With DFT-PBEsol, we obtain for B4N2PSb in Cm a DOS near EF (about ±0.2 eV) of 0.142 states/eV per atom.

Calculations on Pd2NiSi4 in C2/m (-1.6% uniaxial strain along [100]) with DFT-PBEsol (remark: doubtful: it relaxed to a cell whose proportions differ from the given one's by over 8%) yield a DOS near EF (about ±0.2 eV) of 0.334 states/eV per atom, a strain energy of 0.948 meV/atom and an applied uniaxial stress (σ > 0 for tension) of -1.520 GPa.

With WC, we obtain for VMn2Si in P4/mmm (+3% biaxial strain in the (001) plane) a DOS near EF (about ±0.2 eV) of 0.747 states/eV per atom, a Fermi velocity averaged over the Fermi surface of 2.435 10⁵ m/s, a spin polarization ratio near the Fermi energy of -61.06 %, a max. atomic spin moment ms of 0.599 Bohr magnetons, an E_MCA (positive: easy axis, negative: easy plane) of -0.023 meV/atom and a MAE density (easy axis if positive) of -0.324 MJ/m³.

With TASK, we obtain for TaTi2C in Cmmm, orthorhombic a DOS near EF (about ±0.2 eV) of 0.636 states/eV per atom and a Fermi velocity averaged over the Fermi surface of 2.938 10⁵ m/s.

With DFT-PBEsol, we obtain for Fe6CSi2 in P-62m, hexagonal (spin-restricted) a DOS near EF (about ±0.2 eV) of 1.501 states/eV per atom and an E − EFM (reference started ferromagnetic) of 91.89 meV per Fe atom.

Calculations on 1T-platinum(IV) selenide with HSE06+D3(BJ) yield a DOS near EF (about ±0.2 eV) of 0.069 states/eV per atom.

With DFT-r2SCAN, we obtain for AgCuS2 in P21/c a DOS near EF (about ±0.2 eV) of 0.365 states/eV per atom.

With DFT-r2SCAN, we obtain for In3Ga2N4As in I-4m2, tetragonal a DOS near EF (about ±0.2 eV) of 0.110 states/eV per atom.

With DFT-PBEsol, we obtain for Co3CuAl4 in P4/mmm a DOS near EF (about ±0.2 eV) of 0.392 states/eV per atom.

With AM05, we obtain for Y2C electride in R-3m (+3.6% shear strain between [0001] and [11-20]) a DOS near EF (about ±0.2 eV) of 0.920 states/eV per atom, a Fermi velocity averaged over the Fermi surface of 2.297 10⁵ m/s, a strain energy of 1.013 meV/atom and a shearing stress (τ) of 0.420 GPa.

With DFT-r2SCAN, we obtain for Ru6PtPd in Fm-3m, cubic (in the Fe6PtPd lattice) a DOS near EF (about ±0.2 eV) of 0.977 states/eV per atom.

Calculations on Pt2In in P6_3/mmc, hexagonal ((0001) plane strained biaxially by +1%) with TPSS yield a DOS near EF (about ±0.2 eV) of 0.331 states/eV per atom.